Compound, Space group, Theory, Main EELS peak energy (TDDFT) [eV]
half-Heusler MgCuSb, F-43m, time-dependent LDA, 14.7